Simulation summary

Task: estimate the r2SCAN with HSE06 band edges result for the Mo₂N/ZnO(0001) interface (remark: this method failed its lab check).
Answer: electron barrier 0.13 eV and hole barrier 2.37 eV

Q: What does r2SCAN+rVV10 with HSE06 band edges give for Pm-3m MgAu(110) on P42/mnm MgF2(110) (remark: this method failed a lab check: a barrier's change between two metals on one substrate)?
A: The electron barrier is 2.35 eV and the hole barrier is 7.28 eV.

Task: estimate the r2SCAN+rVV10 with HSE06 band edges result for Fm-3m TaN(100) on I41/a BaAu2O4(101) (remark: this method failed a lab check: a barrier's change between two metals on one substrate).
Answer: electron barrier 1.59 eV and hole barrier 1.41 eV

Task: estimate the r2SCAN+rVV10 with HSE06 band edges result for the HfS₂ monolayer/Co(0001) interface (remark: this method failed a lab check: a barrier's change between two contacts, against spectra).
Answer: electron barrier 0.31 eV and hole barrier 1.743 eV

Task: estimate the r2SCAN+rVV10 with HSE06 band edges result for Al(111) on CaO(001).
Answer: electron barrier 1.30 eV

Q: What does r2SCAN with HSE06 band edges give for the Ga/InP(001) interface (remark: this method failed a lab check: a barrier's change between two contacts on one III–V crystal; this method failed a lab check: a barrier's change between two nitrides or other such compounds on Si or Ge)?
A: The electron barrier is 0.39 eV and the hole barrier is 0.95 eV.
Measurements on Ga on InP find a Schottky barrier for electrons of 0.6 eV (single crystal, (110) face, n-type, clean UHV-cleaved surface, I-V).

Q: What does r2SCAN+rVV10 with HSE06 band edges give for the α-Tl(0001)/orthorhombic Te₂SO₇(110) contact (remark: this method failed a lab check: a barrier's change between two metals on one substrate)?
A: The electron barrier is 2.06 eV and the hole barrier is 2.76 eV.

Q: What does r2SCAN with HSE06 band edges give for the ErPt₂/GaN(0001) interface (remark: this method failed its lab check; 4f levels left out)?
A: The electron barrier is 1.38 eV and the hole barrier is 1.77 eV.

Task: estimate the hybrid DFT (HSE06) result for Pt in place of Ti at the interface of TiN(111) on 4H-SiC(0001) (3.05×10¹⁴ per cm²) (remark: the cell has a built-in field; a lone dopant may differ; an idealized interface; the same calculation in r2SCAN failed its lab check on Si and Ge).
Answer: electron barrier 1.25 eV and hole barrier 1.88 eV

Task: estimate the r2SCAN with HSE06 band edges result for the YPd₃/6H-SiC(0001) interface (remark: this method failed its lab check).
Answer: electron barrier 1.34 eV and hole barrier 1.57 eV

Q: What does r2SCAN+rVV10 with HSE06 band edges give for the monoclinic Ni₃Sn₄(100)/tetragonal AgTcO₄(101) contact (remark: this method failed a lab check: a barrier's change between two metals on one substrate)?
A: The electron barrier is 0.29 eV and the hole barrier is 2.23 eV.

Task: estimate the r2SCAN+rVV10 with HSE06 band edges result for the hexagonal Ti₂InN(0001)/orthorhombic SrCO₃(001) contact (remark: this method failed a lab check: a barrier's change between two metals on one substrate).
Answer: electron barrier 1.09 eV and hole barrier 5.31 eV

Task: estimate the r2SCAN with HSE06 band edges result for MoB on InAlP2(001) (remark: this method failed its lab check).
Answer: electron barrier 1.22 eV and hole barrier 1.01 eV

Q: What does r2SCAN with hybrid band edges give for the amorphous Ga₀.₈Si₀.₂O₁.₁₆N₀.₂₉/GaAs interface (remark: a learned potential made the glass; this method failed its lab check)?
A: The electron barrier is 0.278 eV and the hole barrier is 2.839 eV.

Task: estimate the r2SCAN+rVV10 with HSE06 band edges result for the hexagonal TaB₂(101̄2)/cubic MgTe₂(100) contact (remark: this method failed a lab check: a barrier's change between two metals on one substrate).
Answer: electron barrier 0.77 eV and hole barrier 0.98 eV

Task: estimate the r2SCAN with HSE06 band edges result for the AuCu₃/6H-SiC(0001̄) interface (remark: this method failed its lab check).
Answer: electron barrier 1.11 eV and hole barrier 1.80 eV

Task: estimate the r2SCAN+rVV10 with HSE06 band edges result for the cubic ScSb(100)/high-temperature BaGeO₃(001) contact (remark: this method failed a lab check: a barrier's change between two metals on one substrate).
Answer: electron barrier 0.61 eV and hole barrier 4.89 eV

Task: estimate the r2SCAN with HSE06 band edges result for VH2 on InGaP2(001) (remark: this method failed its lab check).
Answer: electron barrier 0.68 eV and hole barrier 1.05 eV

Q: What does r2SCAN+rVV10 with HSE06 band edges give for the B2 SmRh(110)/tetragonal SrCu₂O₂(100) contact (remark: this method failed a lab check: a barrier's change between two metals on one substrate; 4f levels left out)?
A: The electron barrier is 1.11 eV and the hole barrier is 1.98 eV.

Task: estimate the r2SCAN+rVV10 with HSE06 band edges result for the Mn5Si3-type Ti₅Si₃(101̄0)/cubic CdSe(110) contact (remark: this method failed a lab check: a barrier's change between two metals on one substrate).
Answer: electron barrier -0.33 eV and hole barrier 1.72 eV

Task: estimate the r2SCAN with HSE06 band edges result for the VPt₂/ZnO(0001̄) interface (remark: this method failed its lab check).
Answer: electron barrier 0.02 eV and hole barrier 2.48 eV

Q: What does r2SCAN+rVV10 with HSE06 band edges give for Pd(111) on ZnWO4(010) (wolframite structure)?
A: The electron barrier is 1.11 eV.

Q: What does r2SCAN with HSE06 band edges give for MoPt2Si3 on GaSb(001) (remark: this method failed its lab check)?
A: The electron barrier is 0.36 eV and the hole barrier is 0.18 eV.

Task: estimate the r2SCAN with HSE06 band edges result for the AuCu/InGaP₂(001) interface (remark: this method failed its lab check).
Answer: electron barrier 0.95 eV and hole barrier 0.79 eV

Task: estimate the r2SCAN with HSE06 band edges result for Nb2Se3 on GaN(0001) (remark: this method failed its lab check).
Answer: electron barrier -0.05 eV and hole barrier 3.20 eV

Task: estimate the r2SCAN with HSE06 band edges result for the LaRu₂/AlGaN₂(0001̄) interface (remark: this method failed its lab check).
Answer: electron barrier 3.00 eV and hole barrier 1.18 eV

Task: estimate the r2SCAN+rVV10 with HSE06 band edges result for the hexagonal Mg(101̄0)/tetragonal K₂PtCl₄(100) contact (remark: this method failed a lab check: a barrier's change between two metals on one substrate).
Answer: electron barrier 0.72 eV and hole barrier 2.35 eV

Task: estimate the r2SCAN+rVV10 with HSE06 band edges result for the hexagonal La(0001)/cubic BAs(110) contact (remark: this method failed a lab check: a barrier's change between two metals on one substrate).
Answer: electron barrier 1.38 eV and hole barrier 0.37 eV

Task: estimate the r2SCAN with HSE06 band edges result for the ZrOs/AlGaN₂(0001̄) interface (remark: this method failed its lab check).
Answer: electron barrier 2.06 eV and hole barrier 2.12 eV

Q: What does r2SCAN with HSE06 band edges give for the YPt₃/β-Ga₂O₃(100) interface (remark: this method failed its lab check)?
A: The electron barrier is 0.75 eV and the hole barrier is 3.43 eV.

Task: estimate the r2SCAN with HSE06 band edges result for the Hf₃Rh₅/AlN(0001) interface (remark: this method failed its lab check).
Answer: electron barrier 2.81 eV and hole barrier 2.80 eV

Task: estimate the r2SCAN+rVV10 with HSE06 band edges result for Pb(111) on YF₃(111).
Answer: electron barrier 3.96 eV